Simulation summary

Task: estimate the r2SCAN on HSE06 geometries result for a Si–N defect pair (SiY–NO) in cubic yttrium(III) oxide (charge +3, spin 1/2, on the Y site with 6 O at a mean 2.28 Å, about C1 symmetry).
Answer: net unpaired spin on all nitrogen atoms combined 0.73 electrons, net unpaired spin on all oxygen atoms combined 0.27 electrons, net unpaired spin on all silicon atoms combined 0.00 electrons and net unpaired spin on all yttrium atoms combined 0.01 electrons